crystal  space group  system  method  formation energy [eV]
orthorhombic NbMoC2  Pmm2  neutral missing molybdenum atom, 32-atom cell, from the pure elements  DFT-PBEsol  5.34
monoclinic ordered MgS0.5Se0.5  Cm  neutral missing selenium atom (site 2 of 3), 36-atom cell, from the pure elements  DFT (r2SCAN)  4.44
rhombohedral CaS  R-3m  neutral calcium self-interstitial, under +1.2% of biaxial strain in the (111) plane, 32-atom cell, Ca-rich  PET-OMat-S+D3(BJ) (machine-learned potential)  3.82
rhombohedral NaSbTe2  R-3m  neutral tellurium-on-sodium antisite, 28-atom cell, from the pure elements  MACE-MPA-0+D3(BJ) (machine-learned potential)  1.89